[r2SCAN meta-GGA] Ca₅P₈(131) [C2/m, no. 12]: surface energy = 0.64 J m⁻²